Task: estimate the DFT (PBEsol) result for Ge6SSe3Te2 (Pm).
Answer: crystal density 5.816 g/cm³, average nearest-neighbor distance 2.684 Å, a 6.901 Å, lattice constant b 3.978 Å, cell length c 9.984 Å and ∠(a, c) of the conventional cell 90.19 degrees

In the lab, unstrained CuAlS2 (chalcopyrite, I-42d) shows a band gap of 3.5 eV.
Task: estimate the DFT (PBE) result for chalcopyrite CuAlS2 (I-42d) (on the lattice of CuGaS2).
Answer: calculated direct band gap 1.722 eV

Task: estimate the SCAN result for SnZnSb2 (I-42d) (pressure: 1 GPa).
Answer: V/N 30.6 A^3/atom

When NbO (Pm-3m) is measured, the Debye temperature is 657 K (ordered defect NaCl, calorimetric, extrapolated to 0 K).
Task: estimate the r2SCAN+rVV10 result for NbO (Pm-3m).
Answer: ν_VRH 0.247, polycrystalline longitudinal sound velocity 8.122 km/s, aggregate shear-wave velocity V_S 4.710 km/s and Debye temperature derived from elastic moduli 671.7 K